First-principles data

Formula	Symmetry	Functional	Result	observed
Cu2S2Se2SnZn	Fmm2	the RPA on formation and cohesion (on r2SCAN's orbitals)	cohesive energy by the RPA 3.19 eV per atom	-
F6IrSr	R-3	the RPA on formation and cohesion (on r2SCAN's orbitals)	cohesive energy by the RPA 4.11 eV per atom; formation energy by the RPA -2.47 eV per atom	-
In3Pt2	P-3m1	the RPA on formation and cohesion (on r2SCAN's orbitals)	cohesive energy by the RPA 4.28 eV per atom	-
Sc2NiS	Cmcm	the RPA on formation and cohesion (on r2SCAN's orbitals)	cohesive energy by the RPA 4.96 eV per atom; formation energy by the RPA -1.24 eV per atom	-
ilmenite-type LiNbO3	-	the RPA on formation and cohesion (on r2SCAN's orbitals)	cohesive energy by the RPA 5.83 eV per atom; formation energy by the RPA -2.67 eV per atom	LiNbO3 (hexagonal, R3c): formation enthalpy -1365.2 kJ/mol (298 K)
H4MgSr	Cmc21	the RPA on formation and cohesion (on r2SCAN's orbitals)	cohesive energy by the RPA 2.52 eV per atom; formation energy by the RPA -0.48 eV per atom	-
Ca4S3Te	Pm-3m	the RPA on formation and cohesion (on r2SCAN's orbitals)	cohesive energy by the RPA 4.29 eV per atom; formation energy by the RPA -2.21 eV per atom	-
Al4BaO8Sr	Imm2	the RPA on formation and cohesion (on r2SCAN's orbitals)	cohesive energy by the RPA 5.97 eV per atom; formation energy by the RPA -3.41 eV per atom	-